amorphous SiO2 with 4.1 OH per nm², MoCl5 adsorbed on a full inhibitor layer of tris(dimethylamino)(methyl)silane (bound by SiMe(NMe2)3 + H* → SiC5H15N2* + C2H7N; 1.4 per nm²), less one molecule per cell,, 1.45 nm² cell by rev-vdW-DF2//r2SCAN+rVV10 (remark: not checked against measurements; one patch of a glass that a learned potential made; the slab has a lower form) => adsorption energy of the intact molecule, negative when bound -1.12 eV